Simulation summary

Formula  Space group  Theory  Result
Mg₆Bi₂PN  Fm3̄m  DFT (r2SCAN)  C11 129 GPa; C12 33.4 GPa; C44 37.9 GPa
C₁₀H₁₀Br₄I₂N₂O₂U  P1̄  r²SCAN+rVV10 shifted to the HSE06 gap  RI at 589 nm (39° from the c axis) 1.71; refractive index at 589 nm for light polarized at 49° to b 1.90; refractive index at 589 nm for light polarized at 37° to a 2.11
TiFeGe  Pnma  DFT (r2SCAN)  C44 88.3 GPa; C55 83.1 GPa; C66 141 GPa
Ba₂MgIn₄Sn₃  P4̄m2  DFT (r2SCAN)  optical absorption per unit volume of a small spherical particle in water between 400 and 700 nm 14 μm²/μm³; optical absorption per unit volume of a small spherical particle in water between 700 and 1350 nm 4.3 μm²/μm³
Y₇FeCl₁₂  R3̄  r²SCAN+rVV10  C15 -1.6 GPa
La₂Ni₃CuSb₄  P4̄m2  DFT (r2SCAN)  formation energy -0.7 eV per atom
BiPtTe  P2₁/m  r²SCAN+rVV10  nearest-neighbour bond length d(Pt–Te) 2.68 angstrom; nearest-neighbour bond length d(Bi–Pt) 2.77 angstrom
Pu5Ir3  I4/mcm  DFT (r2SCAN)  unscreened Drude ħω_p 1.06 eV; energy of the lowest plasmon mode 13.57 eV; Q_LSP (−ε′/ε″) at 633 nm 0.01; solar absorptance αs (opaque) 40 %; T_lum (film thickness 10 nm) 19 %; width of the energy range where the principal components of Re ε differ in sign 0.00 eV
YAg6Ge2  P4/mmm  DFT (r2SCAN)  Bader volume averaged over Y sites 16.8 Å^3; Bader volume averaged over Ag sites 18.1 Å^3; Bader volume averaged over Ge sites 21.1 Å^3
K₃MnH₅  I4/mcm  DFT (r2SCAN)  nearest-neighbour bond length d(Mn–H) 1.76 angstrom; nearest-neighbour bond length d(K–H) 2.71 angstrom
YMg2Au3  P-3m1  DFT (r2SCAN)  unscreened Drude ħω_p 4.97 eV; unscreened plasma energy (minimum over polarisation directions) 4.05 eV; energy of the lowest plasmon mode 11.14 eV; Q_LSP (−ε′/ε″) at 633 nm 1.5; solar absorptance αs (opaque) 25 %; T_lum (film thickness 10 nm) 39 %
LiAg₂F₄  Fddd  DFT (r2SCAN)  resistivity–mean free path product along the worst axis 588 ×10⁻¹⁶ Ω m²; degree of transport spin polarisation -100 %